## Mn$_6$Cd$_2$CN (P4/mmm, No. 123)
LDA results
magnetic moment: 1.54 μB per atom

## HfCoSi (F$\bar{4}$3m, No. 216)
PET-OMat-S (machine-learned potential) results
shear modulus (Hill average): 56.60 GPa
Young's modulus (Hill average): 150.1 GPa
elastic constant C11: 229.5 GPa
elastic constant C12: 101.3 GPa
elastic constant C44: 52.10 GPa
Poisson's ratio (Hill average): 0.326

## h-BN (P63/mmc)
MS2 results
electron effective mass: 0.54 electron masses

## h-ScN, starting from the wurtzite structure
PBEsol results
energy relative to the P63/mmc structure: 0.28 meV/atom